Computed values

- Ru$_{6}$ZrSi$_{6}$ (space group P6/mmm): BLYP near-Fermi-level density of states (DOS, window half-width ≈ 0.4 eV) 0.930 states/eV per atom, highest spin moment of any atom 0.000 μ_B
- Ti$_{2}$WNbO$_{8}$ (space group Pm): PBE near-Fermi-level density of states (DOS, window half-width ≈ 0.4 eV) 0.429 states/eV per atom
- ordered Ta$_{0.875}$Nb$_{0.125}$C (space group C2/m): PBE near-Fermi-level density of states (DOS, window half-width ≈ 0.4 eV) 0.323 states/eV per atom, Voigt–Reuss–Hill shear modulus 215.7 GPa, Young's modulus (Voigt–Reuss–Hill average) 528.8 GPa
- CoNi3Ge8 (space group P4/mmm), on the lattice of CoNi3Si8: LDA near-Fermi-level density of states (DOS, window half-width ≈ 0.4 eV) 0.276 states/eV per atom
- Pt$_{2}$PdTe$_{3}$ (space group Cmc2$_{1}$), ε$_{biax}$ = +2% in the (001) plane: revPBE near-Fermi-level density of states (DOS, window half-width ≈ 0.4 eV) 0.581 states/eV per atom
- Ta3Mo2CrN6 (space group C2/m), -1.5% biaxial strain in the (001) plane: r²SCAN near-Fermi-level density of states (DOS, window half-width ≈ 0.4 eV) 0.342 states/eV per atom
- SbB$_{7}$P$_{8}$ (space group P-6m2): GFN1-xTB (tight binding) near-Fermi-level density of states (DOS, window half-width ≈ 0.4 eV) 0.231 states/eV per atom
- Pt$_{2}$MoSi$_{3}$ (space group Pmc2$_{1}$), uniaxially strained by -0.5% along [001]: PBE near-Fermi-level density of states (DOS, window half-width ≈ 0.4 eV) 0.203 states/eV per atom